{"compound": "the aqueous cleavage of the Ge-Ge bond of Ge(GeH3)(OH)2-GeH3 (a cluster model of germanium) by HF2⁻ with NH4⁺", "system": "3 further explicit waters, etchant at 1 mol/L, its parts already together, direct path with no adduct", "method": "ωB97M-V/SMD//B3LYP-D4", "remark": "this method missed its lab check; the change with temperature is unreliable; ωB97M-V's barriers for Ge and SiGe are far above those from measured etch rates", "maximum Gibbs energy rise from the reactants or any minimum to a later transition state at 80 °C [kJ/mol]": 137.0, "log10 k (Eyring, per bond, k in s⁻¹, 80 °C, 1 M preassociated etchant)": -7.4}
{"compound": "aqueous cleavage of the Si-O bond of Si(CH(CH3)2)(OH)2-OSiH3 (a cluster model of a low-k film or a silane's monolayer) by HF with H3O⁺", "system": "with 3 extra water molecules treated explicitly, 1 mol L⁻¹ preassembled etchant, via an associative pathway", "method": "ωB97M-V/SMD//B3LYP-D4", "remark": "this method missed its lab check; the change with temperature is unreliable", "maximum Gibbs energy rise from the reactants or any minimum to a later transition state at 80 °C [kJ/mol]": 78.5, "log10 k (Eyring, per bond, k in s⁻¹, 80 °C, 1 M preassociated etchant)": 1.3}
{"compound": "the aqueous cleavage of the Si-B bond of Si(OH)3-BH3⁻ (a cluster model of boron-doped silicon) by OH⁻", "system": "3 further explicit waters, etchant at 1 mol/L, dissociative path", "method": "ωB97M-V/SMD//B3LYP-D4", "remark": "this method missed its lab check; the change with temperature is unreliable; continuum solvation is poor at so high a charge", "maximum Gibbs energy rise from the reactants or any minimum to a later transition state at 80 °C [kJ/mol]": 149.9, "common logarithm of the transition-state theory (TST) rate per bond per second in 1 molar etchant at 80 °C": -9.3}
{"compound": "the aqueous oxidation of the Si-Si bond of SiH(OH)2-SiH3 (a cluster model of silicon) by H2O2", "system": "3 further explicit waters, etchant at 1 mol/L, multistep oxidation", "method": "ωB97M-V/SMD//B3LYP-D4", "remark": "this method missed its lab check; the change with temperature is unreliable", "maximum Gibbs energy rise from the reactants or any minimum to a later transition state at 80 °C [kJ/mol]": 109.9, "common logarithm of the transition-state theory (TST) rate per bond per second in 1 molar etchant at 80 °C": -3.4}
{"compound": "Si(OH)-NH + HF/H₃O⁺ reaction (aq, Si–N cleavage, corner site of the Si₄(NH)₆ cage model of silicon nitride, other corners bearing H)", "system": "reactants plus 3 explicit H2O, preformed etchant complex conc. 1 M, direct non-adduct route", "method": "ωB97M-V/SMD//B3LYP-D4", "remark": "this method missed its lab check; the change with temperature is unreliable; ωB97M-V's Si-N barriers are far below those from measured etch rates", "maximum Gibbs energy rise from the reactants or any minimum to a later transition state at 80 °C [kJ/mol]": 11.3, "log10 k (Eyring, per bond, k in s⁻¹, 80 °C, 1 M preassociated etchant)": 11.2}
{"compound": "cleavage of the Si-N bond in Si(OH)₃-NH₂ (Si3N4 cluster model) by aqueous HF in the presence of HCl", "system": "with 3 extra water molecules treated explicitly, 1 mol L⁻¹ preassembled etchant, via an associative pathway", "method": "ωB97M-V/SMD//B3LYP-D4", "remark": "this method missed its lab check; the change with temperature is unreliable; ωB97M-V's Si-N barriers are far below those from measured etch rates", "effective activation Gibbs energy at 80 °C (maximum rise above the lowest preceding minimum, reactants and off-path minima included) [kJ/mol]": 18.3, "log10 k (Eyring, per bond, k in s⁻¹, 80 °C, 1 M preassociated etchant)": 10.2}
{"compound": "HF attack on an In(OH)₂(H₂O)-PH₂ cluster representing InP with In–P bond rupture in aqueous medium", "system": "extra explicit waters: 3, etchant: 1 M, path: new group binds to the metal first", "method": "ωB97M-V/SMD//B3LYP-D4", "remark": "this method missed its lab check; the change with temperature is unreliable; the metal has fewer neighbors than in many solids, so may react far more easily than its film; the metal may hold too few waters; ωB97M-V's barriers on metals are below measured ones", "effective activation Gibbs energy at 80 °C (maximum rise above the lowest preceding minimum, reactants and off-path minima included) [kJ/mol]": 82.0, "common logarithm of the transition-state theory (TST) rate per bond per second in 1 molar etchant at 80 °C": 0.7}
{"compound": "aqueous Si-Si cleavage reaction between HF and the SiHF₂-SiH₃ cluster model of silicon", "system": "3 additional explicit water molecules, 1 M etchant, associative mechanism", "method": "ωB97M-V/SMD//B3LYP-D4", "remark": "this method missed its lab check; the change with temperature is unreliable", "maximum Gibbs energy rise from the reactants or any minimum to a later transition state at 80 °C [kJ/mol]": 84.4, "common logarithm of the transition-state theory (TST) rate per bond per second in 1 molar etchant at 80 °C": 0.4}
{"compound": "aqueous Si–O bond cleavage by H2O, assisted by NH₃, in the low-k organosilicate model cluster Si(CH₃)(OH)₂-OSiH₃", "system": "3 additional explicit water molecules, 1 M etchant, associative mechanism", "method": "ωB97M-V/SMD//B3LYP-D4", "remark": "this method missed its lab check; the change with temperature is unreliable", "maximum Gibbs energy rise from the reactants or any minimum to a later transition state at 80 °C [kJ/mol]": 81.4, "common logarithm of the transition-state theory (TST) rate per bond per second in 1 molar etchant at 80 °C": 0.8}
{"compound": "aqueous cleavage of the Hf-N bond of Hf(NH2)3-NHHf(NH2)3 (a cluster model of a nitrogen-rich nitride of Hf) by OH⁻", "system": "reactants plus 3 explicit H2O, etchant conc. 1 M, hydrolysis route", "method": "ωB97M-V/SMD//B3LYP-D4", "remark": "this method missed its lab check; the change with temperature is unreliable; the metal has fewer neighbors than in many solids, so may react far more easily than its film; the metal may hold too few waters; ωB97M-V's barriers on metals are below measured ones; forms with a further bridge, which can be much lower, were left out", "maximum Gibbs energy rise from the reactants or any minimum to a later transition state at 80 °C [kJ/mol]": 55.4, "common logarithm of the transition-state theory (TST) rate per bond per second in 1 molar etchant at 80 °C": 4.7}
{"compound": "aqueous Si-Ge oxidation by CH3CO3H (SiGe cluster model: SiH(GeH₃)F-GeH₃)", "system": "stepwise oxidation mechanism, 3 additional explicit waters, etchant concentration 1 mol/L", "method": "ωB97M-V/SMD//B3LYP-D4", "remark": "this method missed its lab check; the change with temperature is unreliable; ωB97M-V's barriers for Ge and SiGe are far above those from measured etch rates", "maximum Gibbs energy rise from the reactants or any minimum to a later transition state at 80 °C [kJ/mol]": 88.1, "common logarithm of the transition-state theory (TST) rate per bond per second in 1 molar etchant at 80 °C": -0.2}
{"compound": "H₃PO₄-assisted hydrolysis of the Si–N bond in the silicon nitride cluster model Si(NH₂)₂F-N(SiH₃)₂ in aqueous solution", "system": "3 additional explicit water molecules, 1 M etchant, associative mechanism", "method": "ωB97M-V/SMD//B3LYP-D4", "remark": "this method missed its lab check; the change with temperature is unreliable; ωB97M-V's Si-N barriers are far below those from measured etch rates", "maximum Gibbs energy rise from the reactants or any minimum to a later transition state at 80 °C [kJ/mol]": 37.1, "common logarithm of the transition-state theory (TST) rate per bond per second in 1 molar etchant at 80 °C": 7.4, "maximum Gibbs energy rise from the reactants or any minimum to a later transition state at 160 °C [kJ/mol]": 53.2, "common logarithm of the transition-state theory (TST) rate per bond per second in 1 molar etchant at 160 °C": 6.5}